Simulation summary

1. HfSiO4 (I41/amd), Co on Hf's site, charge -2, spin 3/2, about Cs symmetry, nucleus: O with 1 Si at 1.60 Å and 1 Hf at 2.03 Å, 2.33 Å from the atom with the most spin, mean of 2 alike: DFT-HSE06 p-orbital spin population in the atom's PAW sphere 0.017 electrons
2. HfZrO4 (Pc), Al on Zr's site next to interstitial H, polar orthorhombic phase, Hf and Zr in alternate (001) planes, charge +1, spin 1/2, about C1 symmetry, nucleus: O with 1 Al at 1.97 Å, 2 Hf at 2.16 to 2.27 Å and 1 Zr at 2.39 Å, 2.53 Å from the atom with the most spin: DFT-HSE06 (remark: a lower, rearranged state exists) p-orbital spin population in the atom's PAW sphere 0.017 electrons
3. MgO, Li replacing Mg, charge +1, spin 1, about Cs symmetry, nucleus: O with 5 Mg at 2.12 to 2.23 Å and 1 Li at 2.31 Å, with the most spin, mean of 2 alike: DFT-HSE06 (remark: HSE06, which gave the structure, may spread the hole too far) p-orbital spin population in the atom's PAW sphere 0.518 electrons
4. AlN, Cd replacing Al, charge 0, spin 1/2, about C3v symmetry, nucleus: N with 3 Al at 1.90 Å and 1 Cd at 2.26 Å, with the most spin: DFT-HSE06 p-orbital spin population in the atom's PAW sphere 0.388 electrons
5. monoclinic HfO2 (P21/c), F on O's site next to Mg on Hf's site, charge 0, spin 1/2, on the O site with 3 Hf at a mean 2.08 Å, about C1 symmetry, nucleus: O with 2 Hf at 2.00 to 2.01 Å and 1 Mg at 2.13 Å, 2.72 Å from the atom with the most spin: DFT-HSE06 (remark: this charge is never the stable one) p-orbital spin population in the atom's PAW sphere 0.031 electrons
6. bixbyite In₂O₃, As replacing O, charge +2, spin 1/2, about C1 symmetry, nucleus: O with 4 In at 2.14 to 2.24 Å, 3.56 Å from the atom with the most spin: DFT-HSE06 (remark: this charge is never the stable one) p-orbital spin population in the atom's PAW sphere 0.028 electrons
7. α-quartz GeO2 (P3121), F on O's site next to a vacancy of Ge, charge 0, spin 1/2, about C1 symmetry, nucleus: O with 1 Ge at 1.77 Å, with the most spin: DFT-HSE06 p-orbital spin population in the atom's PAW sphere 0.747 electrons
8. baddeleyite (ZrO₂), Cr replacing Zr, charge -1, spin 3/2, about C1 symmetry, nucleus: O with 3 Zr at 2.08 to 2.14 Å, 2.79 Å from the atom with the most spin: DFT-HSE06 p-orbital spin population in the atom's PAW sphere 0.008 electrons